DFT results

4H-SiC (P63mc), Ti on Si's site next to a vacancy of C, 4H polytype, charge -1, spin 1/2, on the hexagonal site of C and the quasi-cubic site of Si, about Cs symmetry, nucleus: C with 4 Si at 1.86 to 1.89 Å, 3.61 Å from the atom with the most spin, mean of 2 alike by DD-PBE0 on HSE06 geometries -> isotropic ¹³C hyperfine coupling constant 5.85 MHz, ¹³C anisotropic hyperfine parameter b (A∥ = a + 2b) 1.75 MHz, N↑ − N↓ in the atom's Voronoi cell 0.014 electrons